Simulation summary

Q: What does DFT (r2SCAN) give for Zr3Pt2Be [Fd-3m]?
A: The calculated density is 10.52 g/cm3, the energy above the lowest-energy combination of other phases is 114 meV/atom, the cohesive energy of the solid is 6.14 eV atom⁻¹ and the D(EF) is 0.87 per eV per atom.